DFT results

ordered MgS₀.₂Se₀.₈(010) in No. 71, 8.1 Å film; vdW-DF; electron affinity χ 3.18 eV
Ba₂PI(112̄0) in No. 166, 11.7 Å film; vdW-DF-C09; electron affinity χ 1.37 eV
CsYMnBr₆(112̄0) in No. 149, 3.5 Å film; DFT-LDA; electron affinity χ 3.53 eV
BaWN₃(010) in No. 12, 7.7 Å film; optB88-vdW; electron affinity χ 2.14 eV
LiAuS₂(100) in No. 12, 6.7 Å film; SCAN; electron affinity χ 5.17 eV
ScSb₃Se₄Te₂ in No. 8, atomically thin sheet, 1 layer; r2SCAN+D3(BJ) (remark: doubtful); electron affinity χ 4.72 eV
ordered WSe₁.₅Te₀.₅, S incorporated on the Se sublattice (SSe) (site 1 of 3) in a sheet, 8.33% S; rSCAN (remark: doubtful); electron affinity χ 5.24 eV
hexagonal LaH₃O₃(0001), 9.5 Å film; r2SCAN+D3(BJ)+SOC; electron affinity χ 1.05 eV
FrRb₂Br₃(101̄0) in No. 164, 4.3 Å film; DFT (PBEsol); electron affinity χ 1.86 eV
Rb₂VF₂Cl₄(110) in No. 12, 22.4 Å film; HSEsol; electron affinity χ 4.53 eV
TeO₂(010) in No. 43, 10.6 Å film; HSE06 hybrid DFT; electron affinity χ 2.16 eV
ordered Hf₀.₈Zr₀.₂Se₂ in No. 12, atomically thin sheet, 2 layers; DFT-LDA; electron affinity χ 5.34 eV
InSnSe₃ in No. 162, atomically thin sheet, 2 layers; r2SCAN+D3(BJ); electron affinity χ 4.95 eV
SiBiTe₃ in No. 162, atomically thin sheet, 1 layer; HSEsol; electron affinity χ 3.83 eV
AgZnAsO₄(100) in No. 82, 12.4 Å film; r2SCAN meta-GGA; electron affinity χ 5.27 eV
HgAsP, thin (112̄0)-oriented layer, about 9 Å thick (on the ordered crystal's own axes), with N for the outermost P; r2SCAN meta-GGA; electron affinity χ 4.50 eV
YMoN₃(110) in No. 11, 11.9 Å film; r2SCAN+rVV10; electron affinity χ 4.02 eV
Pb₄SnSe₅(100) in No. 12, 12.4 Å film; HISS+SOC; electron affinity χ 3.99 eV
SnInS2Br in P21/m, sheet, 2 layers; DFT-LDA; electron affinity χ 5.01 eV
Cs6AlSb3 in P21/m, (010) surface, 12.9 Å film; r2SCAN meta-GGA; electron affinity χ 1.58 eV
Ag2S3 in Fdd2, (100) surface, 9.0 Å film; DFT-LDA; electron affinity χ 4.95 eV
Cu₂HfS₃(110) in No. 12, 10.8 Å film; r2SCAN meta-GGA; electron affinity χ 4.43 eV
2H-GaP(112̄0), 7.7 Å film; DFT (PBEsol); electron affinity χ 3.88 eV [experiment: GaP (cubic, F-43m): electron affinity = 3.8 eV]
ordered Mg₀.₂₅Cd₀.₂₅Zn₀.₅Te(112̄0) in No. 156, 8.8 Å film; HISS; electron affinity χ 3.12 eV